Simulation summary

According to PBE+D3(BJ), S<sub>4</sub>TaW in Cm (+1.2% uniaxial strain parallel to [100]) has an E<sub>strained</sub> − E<sub>unstrained</sub> of 0.339 meV per atom and a stress along the uniaxial loading direction (positive for tension) of 0.678 GPa.
At the PET-OMat-S (machine-learned potential) level, MnPtTe2 in Pmma (+1% uniaxial strain along [100]) shows an E<sub>strained</sub> − E<sub>unstrained</sub> of 0.554 meV per atom and a stress along the uniaxial loading direction (positive for tension) of 0.803 GPa.